| formula | symmetry | lab value | functional | theoretical minimum direct energy gap [eV] | volumetric mass density [g/cm³] |
|---|---|---|---|---|---|
| CaWO₄ (calcium tungstate) | I4₁/a, #88 | density = 6.1 g/cm³ (scheelite, single crystal) | r²SCAN0 | 6.95 | 6.21 |